Simulation summary

- titanium disilicide (space group Cmcm, #63), Ru impurity, chemical potentials bounded by the elemental phases or spontaneous vacancy formation, competing compounds not considered: RPBE on r2SCAN geometries (remark: not checked against measurements) equilibrium activation energy for diffusion by the interstitial mechanism, relative to its most stable site (Ti-rich limit) 4.62 eV, equilibrium activation energy for diffusion by the interstitial mechanism, relative to its most stable site (Si-rich limit) 3.93 eV